- Gd(HSO4)3 in P63: r²SCAN nearest neighbours (H–O) 0.98 Å, nearest neighbours (S–O) 1.44 Å, nearest neighbours (Gd–O) 2.38 Å
- double perovskite WCoCa₂O₆: r2SCAN+U mean spins with what they induce (Co) 3 μB
- orthorhombic AgLaSrTe₂Se in Cmcm, no. 63: r2SCAN+rVV10 field gradient Vzz (Se) -11.2 ×10²¹ V/m², field gradient's asymmetry (Se) 0.95
- cubic AlNi₄Sc in F4̄3m, no. 216: r²SCAN interband ε2 (0.5 eV) 139, interband ε2 (0.75 eV) 47, interband ε2 (1 eV) 50, interband ε2 (1.25 eV) 43, interband ε2 (1.5 eV) 35, interband ε2 (2 eV) 14
- triclinic AgMnI₃O₉ in P1̄, no. 2: r2SCAN+rVV10 sizes of spin moments (with spin-orbit coupling, Mn) 4.08 μB
- tetragonal ordered Zr₀.₅Ti₀.₅Fe in P4/mmm, no. 123: r²SCAN resistivity times mean free path along worst axis 9.08 ×10⁻¹⁶ Ω m², spin polarisation of current 23 %
- monoclinic InAu₄Ag in C2/m, no. 12: HSE calculated band gap 0.00 eV
- trigonal CoZnF₆ in P3̄1c, no. 163: r2SCAN+U shifted to the HSE06 gap refractive index at long wavelengths 1.85, electronic permittivity 3.41, refractive index at 589 nm 1.93, birefringence at long wavelengths 0.030, birefringence at 589 nm 0.039, Abbe number 14
- tetragonal AuPd₂Ba₅ in I4/mcm, no. 140: r²SCAN resistivity times mean free path along worst axis 59.6 ×10⁻¹⁶ Ω m²
- cubic GaCr₄Mo in F4̄3m, no. 216: r²SCAN (remark: metallic, and in good metals electrons carry most of the heat) bulk over shear modulus 2.34, longitudinal sound speed 6.79 km/s, transverse sound speed 3.54 km/s, mean sound speed 3.97 km/s, Debye temperature 507 K, minimum lattice thermal conductivity 1.4 W/(m K)
- Bi2SeSI2 in Pm: r2SCAN shifted to the HSE06 gap + spin-orbit coupling calculated onset above band gap 0.23 eV, onset of direct absorption at 10 per μm 1.74 eV, direct absorption at 589 nm 19 per μm, efficiency of an ideal solar cell 0.5 μm thick by direct absorption 26.4 %
- tetragonal SnNb₅Ge₂ in I4/mcm, no. 140: r²SCAN states at Fermi level with spin-orbit coupling 0.47 per eV per atom
- Ca2MnSnCl8 in P2/m: r2SCAN+U+rVV10 field gradient Vzz (Ca) -0.67 ×10²¹ V/m², field gradient's asymmetry (Ca) 0.69, quadrupole coupling size (Ca) 0.664 MHz, highest NQR line (Ca) 0.135 MHz, field gradient Vzz (Mn) 1.17 ×10²¹ V/m², field gradient's asymmetry (Mn) 0.52
- monoclinic HfScSr₂As₄ in P2/m, no. 10: r2SCAN+rVV10 states at the Fermi level 0.31 per eV per atom
- Mo6Mn6P7 in P-6: r²SCAN volume 13.7 Å³ per atom
- CaScSb in I4/mmm: r2SCAN+rVV10 elastic constant (C11) 93.9 GPa, elastic constant (C12) 33.9 GPa, elastic constant (C13) 30.2 GPa, elastic constant (C33) 108 GPa, elastic constant (C44) 31.5 GPa, elastic constant (C66) 47.9 GPa